Computed values

Formula & System & Method & Remark & Quadrupole coupling C_Q of ²H [MHz] & Field-gradient asymmetry η \\
\hline
amorphous InGaZnO4 of low density (4.75 g/cm³) & H atom (of a hydroxyl; nearest O at 0.963 and 3.31 Å; its O has Zn at 1.96 Å (which has 4 O), Zn at 2.02 Å (4 O), In at 2.52 Å (5 O)) at interstitial H (charge +1; as a hydroxyl; nearest metals Zn at 2.6 Å, Zn at 2.6 Å and In at 3.1 Å) & HSE06 on r²SCAN geometries & such values missed their lab check, which had only other elements; a learned potential made the glass & 0.313 & 0.03 \\